Computed values

trigonal HfTiSe2Te2 (P3m1, No. 156), substitutional arsenic on the selenium site (next to 3 Hf), 25% As doping / PBE+D3(BJ) / density of states within about 0.4 eV of the Fermi energy: 0.410 states/eV per atom
fcc La (Fm-3m), neutral O interstitial, 36-atom cell / DFT (PBEsol) / density of states within about 0.4 eV of the Fermi energy: 1.550 states/eV per atom
tetragonal ditungsten boride (I4/mcm, No. 140) / DFT (PBE) / density of states within about 0.4 eV of the Fermi energy: 0.538 states/eV per atom
PtCuAl4 (I422), In substituting for Al, 1 in 16 / DFT-LDA / density of states within about 0.4 eV of the Fermi energy: 0.357 states/eV per atom
orthorhombic NbW2MoS8 (Pmm2, No. 25), neutral sulfur vacancy defect (site 4 of 4), supercell of 24 atoms / GFN1-xTB (tight binding) / density of states within about 0.4 eV of the Fermi energy: 0.352 states/eV per atom
monoclinic HfCo4Al8 (C2/m, No. 12) / WC / density of states within about 0.4 eV of the Fermi energy: 0.614 states/eV per atom
cubic lutetium hexaboride (Pm-3m, No. 221) / r2SCAN meta-GGA / density of states within about 0.4 eV of the Fermi energy: 0.114 states/eV per atom
Hf2S2SeTe (P3m1), Cl substituting for Te, 1 in 4 / rev-vdW-DF2 / density of states within about 0.4 eV of the Fermi energy: 0.281 states/eV per atom
orthorhombic Ta2WMoP4 (Amm2, No. 38), neutral carbon interstitial defect, supercell of 24 atoms / r2SCAN meta-GGA / density of states within about 0.4 eV of the Fermi energy: 0.303 states/eV per atom
orthorhombic NbWSi4 (Cmmm, No. 65), neutral niobium-on-tungsten antisite defect, supercell of 36 atoms / DFT (PBEsol) / density of states within about 0.4 eV of the Fermi energy: 0.266 states/eV per atom
tetragonal Sr2TiTaO6 (P4/mmm, No. 123), neutral strontium vacancy defect, supercell of 30 atoms / DFT (PBE) / density of states within about 0.4 eV of the Fermi energy: 0.139 states/eV per atom
tetragonal Si2GeC (P-4m2, No. 115) / LDA (VWN) / density of states within about 0.4 eV of the Fermi energy: 0.195 states/eV per atom
triclinic WTi5C6 (P-1, No. 2) / DFT (PBE) / density of states within about 0.4 eV of the Fermi energy: 0.268 states/eV per atom
cubic Fe5Co3 (Im-3m, No. 229), substitutional nickel on the cobalt site, 1 of 12 replaced / DFT (PBEsol) (remark: doubtful) / density of states within about 0.4 eV of the Fermi energy: 0.664 states/eV per atom
orthorhombic Ni4GeSi3 (Amm2, No. 38) / SCAN / density of states within about 0.4 eV of the Fermi energy: 0.289 states/eV per atom
monoclinic Pd2Ni2AuIn5 (Pm, No. 6) / LAK / density of states within about 0.4 eV of the Fermi energy: 0.422 states/eV per atom